| Formula | Symmetry | Case | Functional | Remark | Theoretical bandgap energy [eV] | experiment |
|---|---|---|---|---|---|---|
| hexagonal AlSc3O | P63/mmc, #194 | - | r2SCAN | - | 0.00 | - |
| rhombohedral GaIn3Mg2O8 | R-3m, #166 | - | r2SCAN | - | 2.67 | - |
| HgCd4Se4Te | Imm2 | on the lattice of HgZn4Se4Te | HSE06 | - | 1.32 | - |
| monoclinic Mn3MgSeSTe2 | Pm, #6 | - | PBEsol+DMFT | not the ground state | 1.97 | - |
| tetragonal magnesium boron nitride | P4/mmm, #123 | +3% biaxial strain parallel to (001), zero out-of-plane strain | HSE06 | - | 1.05 | - |
| hexagonal ZnAuZr | P63/mmc, #194 | - | HSEsol | - | 0.00 | - |
| HfReSi | P-62m | - | BEEF-vdW | - | 0.00 | - |
| monoclinic HgCdSe2 | Cm, #8 | - | evGW@r²SCAN | - | 0.42 | - |
| tetragonal sodium cadmium phosphate | I-4, #82 | - | r²SCAN0 | - | 5.98 | - |
| orthorhombic LaCaSi2 | Pmc21, #26 | - | SOGGA | - | 0.00 | - |
| Cd2TeSe | P-4m2 | - | HSE06@PBE | - | 1.22 | - |
| trigonal Al4AsSb3 | P3m1, #156 | uniaxial [0001] strain of +3% | LMBJ | - | 0.84 | - |
| monoclinic In2Sn2Te5 | Cm, #8 | - | HSE06 | - | 0.00 | - |
| 2H-tantalum(IV) sulfide | - | under uniaxial strain of +3% in the [1-100] direction, other dimensions fixed | rVV10 | - | 0.00 | - |
| monoclinic RhBa4AsBrCl | P2/m, #10 | uniaxial [010] strain of +1% | r2SCAN | - | 1.10 | - |
| Sr4InGa5Si2 | Imm2 | - | HSE06 | - | 0.00 | - |
| Ti6O | Cmmm | - | PBEsol+U | - | 0.00 | - |
| NiWO4 | P2/c | +1.5% biaxial strain in the (100) plane | PBEsol+DMFT | not the ground state | 3.35 | unstrained NiWO4 (wolframite, P2/c): band gap 2.97 eV |
| monoclinic InB3Sb2As2 | Cm, #8 | - | rev-vdW-DF2 | - | 0.00 | - |
| monoclinic Al2TeSSe | Cc, #9 | in the unit cell of Ga2TeSSe | HSE06 | - | 3.35 | - |
| LiZn2ScSe4 | I-42m | on the lattice of LiZn2GaSe4 | HISS | - | 3.74 | - |
| hexagonal V2CN | P-6m2, #187 | - | optB88-vdW | - | 0.00 | - |
| triclinic SrBr3 | P-1, #2 | - | evGW0@PBEsol | - | 3.87 | - |
| orthorhombic TlCs2Cl3 | Immm, #71 | - | SCAN+rVV10 | - | 4.26 | - |